| Crystal | Space group | Method | Mean distance from the Hg site to its 4 nearest neighbours [Å] |
|---|---|---|---|
| PbHg2SeTe2 | Cm, monoclinic | DFT-r2SCAN | 2.801 |
| HgN4H8Cl2 | C2/m | DFT-HSE06 | 2.430 |
| Hg4Te2SSe | Cm, monoclinic | DFT-PBEsol | 2.719 |